Simulation summary

DFT-r2SCAN run on Co1 Mg1 Pt2 [P4/mmm] finished: largest site-resolved magnetic moment = 2.18 μB, J_s = 0.00 T, absolute value of the spin polarization at E_F = 0.00 %, lowest energy among non-FM spin configurations, referenced to FM = -93 meV per magnetic atom
r2SCAN+U run on B1 O4 W1 [I4_1/amd] finished: largest site-resolved magnetic moment = 0.49 μB, J_s = 0.00 T, lowest energy among non-FM spin configurations, referenced to FM = -43 meV per magnetic atom
DFT-r2SCAN run on ordered Hf0.5ZrTi0.5Fe3Al [P3m1] finished: largest site-resolved magnetic moment = 2.31 μB, J_s = 0.00 T, absolute value of the spin polarization at E_F = 0.00 %
r2SCAN+U run on BaLa2Fe2O7 [I4/mmm] finished: largest site-resolved magnetic moment = 3.88 μB, J_s = 0.00 T, lowest energy among non-FM spin configurations, referenced to FM = -269 meV per magnetic atom
r2SCAN+U run on Ni5Ta3O12 [R-3] (remark: the magnetic order is undecided) finished: largest site-resolved magnetic moment = 1.67 μB
r2SCAN+rVV10 run on Ni1 Te3 Ti1 [P6_3mc] (remark: the magnetic order is undecided) finished: largest site-resolved magnetic moment = 0.36 μB, J_s = 0.00 T, absolute value of the spin polarization at E_F = 0.00 %, lowest energy among non-FM spin configurations, referenced to FM = -2 meV per magnetic atom
DFT-r2SCAN run on Fe1 Ir2 La2 [Cmce] finished: largest site-resolved magnetic moment = 3.00 μB, J_s = 0.00 T, absolute value of the spin polarization at E_F = 0.00 %, lowest energy among non-FM spin configurations, referenced to FM = -49.6 meV per magnetic atom
DFT-r2SCAN run on Cu3 Na1 O12 Ti4 [P-1] (remark: the magnetic order is undecided) finished: largest site-resolved magnetic moment = 0.84 μB, J_s = 0.22 T, absolute value of the spin polarization at E_F = 100 %, lowest energy among non-FM spin configurations, referenced to FM = 2 meV per magnetic atom